Calculated properties

compound	system	theory	remark	result
free-standing monolayer 1H-MoTe2 with one Te vacancy in the upper face	62 sheet atoms per periodic cell	HSE06-D3(BJ) on r2SCAN+rVV10 geometries	-	calculated gap between the filled and empty levels at Γ 1.37 eV
single H₂O molecule on free-standing monolayer hexagonal BN with a four-atom nanopore centred on a missing N, rimmed by 6 atoms each with one H	at the maximum of the minimum-energy path through the sheet	r2SCAN+rVV10	-	calculated HOMO–LUMO gap at the Γ point in a periodic sheet of 74 atoms 4.97 eV
one Cl atom on free-standing monolayer 1H-MoS2 with one S vacancy in the upper face	where it lands from below	r2SCAN+rVV10	-	calculated HOMO–LUMO gap at the Γ point in a periodic sheet of 80 atoms 0.53 eV
one S atom on free-standing monolayer 1H-MoS2 with two S vacancies, one in each face and as close as they can be	atom at the site where it lands	HSE06-D3(BJ) on r2SCAN+rVV10 geometries	-	calculated HOMO–LUMO gap at the Γ point in a periodic sheet of 79 atoms 1.72 eV
free-standing monolayer 1H-MoSe2 with one Se vacancy in the upper face	80 sheet atoms per periodic cell	HSE06-D3(BJ) on r2SCAN+rVV10 geometries	-	calculated gap between the filled and empty levels at Γ 1.60 eV
single B atom on suspended monolayer h-BN with a tetravacancy formed by removing one N and its three nearest neighbours, its 6 edge atoms substituted by O	atom at the site where it lands	r2SCAN+rVV10	bonds of the sheet break open	calculated HOMO–LUMO gap at the Γ point in a periodic sheet of 68 atoms 2.10 eV
single Se atom on free-standing 1L h-BN with a single B vacancy rimmed by 3 substitutional O atoms	at the maximum of the minimum-energy path through the sheet	HSE06-D3(BJ) on r2SCAN+rVV10 geometries	bonds of the sheet break open	calculated HOMO–LUMO gap at the Γ point in a periodic sheet of 71 atoms 3.63 eV